Computed values

compound; case; method; remark; result
V_O+H complex in a-InScO with In:Sc = 5:1; 5 sampled sites that can trap electrons, Fermi level at the conduction band minimum; HISS; "a learned potential made the glass; not checked against measurements"; "fraction of sites for which q = +1 is the stable charge state 80 %; fraction of sites for which q = -1 is the stable charge state 20 %"
reaction Ir(CH2CHCH2)(CO)3(g) + 7/4 O2(g) → Ir(s) + CH2CCH2(g) + 3 CO2(g) + 1/2 H2O(g); -; CCSD(T) with measured sublimation enthalpies; -; reaction enthalpy at 298 K -7.36 eV
Ga-Zn-O in the amorphous phase (Ga:Zn at. ratio 1:5); "Zn atom (bonded to 4 O; 2.74 Å from the defect) at an O vacancy holding one H (charge +1; as H on metal; the missing O was bonded to 4 Zn; nearest metals Zn at 1.8 Å, Zn at 1.9 Å, Zn at 2.6 Å, Zn at 2.7 Å and Zn at 3.1 Å)"; HSE06 on r2SCAN geometries; "such values missed their lab check; a learned potential made the glass; the sign means little, as η is near 1"; C_Q(⁶⁷Zn) -26.1 MHz
amorphous In-Ga-Zn-O (In:Ga:Zn = 10:1:1); O atom (bonded to 3 In at 2.00 to 2.12 Å), defect-free, quenched sample 7; DFT (r2SCAN); "such values missed their lab check; a learned potential made the glass"; "¹⁷O quadrupole coupling constant (C_Q) 4.78 MHz; EFG asymmetry parameter η 0.74"